First-principles data

crystal	space group	method	result
tetragonal VRuFe₂	P4/mmm	PBEsol+SOC	total magnetic moment per atom 0.55 μB per atom
tetragonal ZrNiGe₂	P4/nmm	r2SCAN meta-GGA	reflectivity at 589 nm 52.73 %; 589 nm refractive index 3.051; Im(ñ) at 589 nm 3.067; 193 nm refractive index 1.702; Im(ñ) at 193 nm 2.317